Simulation summary

Q: What does RPBE on r2SCAN geometries give for palladium substituting for niobium in NbN (No. 187) (remark: not checked against measurements)?
A: The solution energy (against bulk Pd and bulk Nb) is 3.66 eV.

Task: estimate the PBEsol on r2SCAN geometries result for interstitial chromium in Ta<sub>2</sub>N (No. 162) (remark: not checked against measurements; it pushes an atom of N off its site).
Answer: solution energy (against bulk Cr) 6.30 eV

Task: estimate the r2SCAN meta-GGA result for rhodium substituting for carbon in TaC (No. 225) (remark: not checked against measurements).
Answer: solution energy (against bulk Rh and diamond) 4.07 eV

Task: estimate the r2SCAN meta-GGA result for Nb on Ti's site in Ti2N (P42/mnm) (remark: not checked against measurements).
Answer: solution energy (against bulk Nb and bulk Ti) 0.71 eV

Q: What does PBEsol on r2SCAN geometries give for palladium substituting for cobalt in CoSi<sub>2</sub> (No. 225) (remark: not checked against measurements)?
A: The solution energy (against bulk Pd and bulk Co) is 0.70 eV.

Task: estimate the r2SCAN meta-GGA result for tantalum substituting for aluminum in RhAl (No. 221) (remark: not checked against measurements; may not be converged with the cell's size).
Answer: solution energy (against bulk Ta and bulk Al) 1.96 eV

Task: estimate the PBEsol on r2SCAN geometries result for interstitial osmium in IrSi (No. 62) (remark: not checked against measurements).
Answer: solution energy (against bulk Os) 3.03 eV

Task: estimate the PBE0-D3(BJ) on r2SCAN+rVV10 geometries result for one Ne atom in amorphous Sc2O3 (at one cell's lowest site, centred 2.08 Å from the nearest atom of the undisturbed glass, closest contact Ne to O 2.56 Å) (remark: not checked against measurements; a learned potential made the glass; bonds of the glass change).
Answer: solution energy (from the free gas, negative if bound) 0.49 eV

Task: estimate the PBEsol on r2SCAN geometries result for ruthenium substituting for osmium in OsAl (No. 221) (chemical potentials bounded by the elemental phases or spontaneous vacancy formation, competing compounds not considered) (remark: not checked against measurements).
Answer: solution energy (Os-rich, Ru from bulk Ru) -0.54 eV and solution energy (Al-rich, Ru from bulk Ru) -1.24 eV

Task: estimate the r2SCAN meta-GGA result for gold substituting for zirconium in ZrC (No. 225) (chemical potentials bounded by the elemental phases or spontaneous vacancy formation, competing compounds not considered) (remark: not checked against measurements).
Answer: solution energy (Zr-rich, Au from bulk Au) 6.16 eV and solution energy (C-rich, Au from bulk Au) 5.01 eV

Q: What does RPBE on r2SCAN geometries give for indium substituting for nitrogen in Ta<sub>4</sub>N<sub>3</sub> (No. 139) (B1-derived structure with ordered vacancies, energetically preferred inequivalent site) (remark: not checked against measurements)?
A: The solution energy (against bulk In and N2) is 9.73 eV.

Q: What does DD-PBE0 on r2SCAN geometries give for borosilicate glass with four B for every 15 Si, containing one interstitial Ag atom (net charge -1, Fermi energy at midgap, cell average over ground-state sites) (remark: not checked against measurements; the glass is a bond-switching model)?
A: The solution energy (against a free Ag atom) is 3.38 eV.

Task: estimate the PBEsol on r2SCAN geometries result for Ge on Nb's site in Nb4N3 (I4/mmm) (the lowest of the inequivalent sites, rich limits set by the pure elements or spontaneous vacancies, ignoring other compounds) (remark: not checked against measurements).
Answer: solution energy (Nb-rich, Ge from bulk Ge) 3.11 eV and solution energy (N-rich, Ge from bulk Ge) 1.07 eV

Task: estimate the RPBE on r2SCAN geometries result for palladium substituting for carbon in MoC (No. 187) (remark: not checked against measurements).
Answer: solution energy (against bulk Pd and diamond) 6.72 eV

Task: estimate the PBEsol on r2SCAN geometries result for Nb on Al's site in Ta2AlC (P63/mmc) (remark: not checked against measurements).
Answer: solution energy (against bulk Nb and bulk Al) 0.97 eV

Task: estimate the RPBE on r2SCAN geometries result for iron substituting for silicon in Pd<sub>2</sub>Si (No. 189) (most favorable crystallographically distinct site) (remark: not checked against measurements).
Answer: solution energy (against bulk Fe and bulk Si) 1.93 eV

Task: estimate the PBEsol on r2SCAN geometries result for an Rh atom dissolved interstitially in amorphous Ge<sub>2</sub>As<sub>3</sub>Se<sub>5</sub> (net charge +3, Fermi energy at midgap, cell average over ground-state sites) (remark: not checked against measurements; a learned potential made the glass; the guest binds to a flaw of the glass in some cells; the glass settled further in some cells).
Answer: solution energy (against bulk Rh) 1.11 eV and solution energy (against a free Rh atom) -5.57 eV

Task: estimate the rev-vdW-DF2 on r2SCAN+rVV10 geometries result for one Kr atom in non-crystalline MgAl<sub>2</sub>O<sub>4</sub> (energetically preferred site in one glass model, centered 2.12 Å from the nearest atom of the unperturbed network, closest approach Kr–O at 2.61 Å) (remark: not checked against measurements; a learned potential made the glass; bonds of the glass change).
Answer: solution energy (from the free gas, negative if bound) 2.29 eV

Task: estimate the optB86b-vdW on r2SCAN geometries result for gallium substituting for carbon in NbC (No. 225) (chemical potentials bounded by the elemental phases or spontaneous vacancy formation, competing compounds not considered) (remark: not checked against measurements).
Answer: solution energy (Nb-rich, Ga from bulk Ga) 3.45 eV and solution energy (C-rich, Ga from bulk Ga) 3.58 eV

Task: estimate the PBEsol on r2SCAN geometries result for calcium substituting for aluminum in Mo<sub>3</sub>Al (No. 223) (remark: not checked against measurements).
Answer: solution energy (against bulk Ca and bulk Al) 4.59 eV

Q: What does HSE06 on r2SCAN geometries give for an Rh atom dissolved interstitially in amorphous SrTiO<sub>3</sub> (net charge +2, Fermi energy at midgap, cell average over ground-state sites) (remark: not checked against measurements; a learned potential made the glass)?
A: The solution energy (against a free Rh atom) is -3.38 eV.

Q: What does PBEsol on r2SCAN geometries give for an Sb atom dissolved interstitially in amorphous Ru<sub>37</sub>Ta<sub>37</sub>N<sub>26</sub> (largest-void insertion with ionic relaxation, mean of the per-site values) (remark: not checked against measurements; a learned potential made the glass)?
A: The solution energy (against bulk Sb) is 0.65 eV.

Task: estimate the PBEsol on r2SCAN geometries result for K on Si's site in NiSi2 (Fm-3m) (rich limits set by the pure elements or spontaneous vacancies, ignoring other compounds) (remark: not checked against measurements).
Answer: solution energy (Ni-rich, K from bulk K) 3.73 eV and solution energy (Si-rich, K from bulk K) 4.41 eV

Task: estimate the r2SCAN meta-GGA result for interstitial boron in Ta<sub>4</sub>N<sub>5</sub> (No. 87) (lowest-energy site, B coordinated by 3 N, relative to α-rhombohedral B) (remark: not checked against measurements).
Answer: solution energy (without zero-point energy) 2.93 eV

Q: What does r2SCAN+rVV10 give for one Kr atom in non-crystalline ZrSiO<sub>4</sub> (energetically preferred site in one glass model, centered 2.41 Å from the nearest atom of the unperturbed network, closest approach Kr–O at 2.69 Å) (remark: not checked against measurements; a learned potential made the glass)?
A: The solution energy (from the free gas, negative if bound) is 0.84 eV and the zero-point correction to the solution energy is 0.02 eV.

Q: What does PBEsol on r2SCAN geometries give for potassium substituting for silicon in RuSi (No. 221) (chemical potentials bounded by the elemental phases or spontaneous vacancy formation, competing compounds not considered) (remark: not checked against measurements; may not be converged with the cell's size)?
A: The solution energy (Ru-rich, K from bulk K) is 3.99 eV and the solution energy (Si-rich, K from bulk K) is 4.91 eV.

Q: What does RPBE on r2SCAN geometries give for potassium substituting for nickel in Ni<sub>2</sub>Al<sub>3</sub> (No. 164) (remark: not checked against measurements)?
A: The solution energy (against bulk K and bulk Ni) is 6.43 eV.

Q: What does PBE0-D3(BJ) on r2SCAN+rVV10 geometries give for one NH3 molecule in non-crystalline GeO<sub>2</sub> (energetically preferred site in one glass model, centered 2.35 Å from the nearest atom of the unperturbed network, closest approach N–Ge at 2.09 Å) (remark: not checked against measurements; a learned potential made the glass)?
A: The solution energy (from the free gas, negative if bound) is -1.10 eV.

Task: estimate the r2SCAN on r2SCAN+rVV10 geometries result for one N2 molecule in non-crystalline GeSe (energetically preferred site in one glass model, centered 2.22 Å from the nearest atom of the unperturbed network, closest approach N–Ge at 2.95 Å) (remark: not checked against measurements; a learned potential made the glass; bonds of the glass change).
Answer: solution energy (from the free gas, negative if bound) 0.67 eV

Q: What does DD-PBE0 on r2SCAN geometries give for an Co atom dissolved interstitially in amorphous Si<sub>4</sub>O<sub>5</sub>N<sub>2</sub> (net charge -1, Fermi energy at midgap, cell average over ground-state sites) (remark: not checked against measurements; a learned potential made the glass)?
A: The solution energy (against a free Co atom) is -0.33 eV.

Q: What does RPBE on r2SCAN geometries give for ruthenium substituting for zirconium in ZrSi<sub>2</sub> (No. 63) (remark: not checked against measurements)?
A: The solution energy (against bulk Ru and bulk Zr) is 2.45 eV.

Task: estimate the optB86b-vdW on r2SCAN geometries result for Ca on Si's site in TaSi2 (P6222) (remark: not checked against measurements).
Answer: solution energy (against bulk Ca and bulk Si) 3.13 eV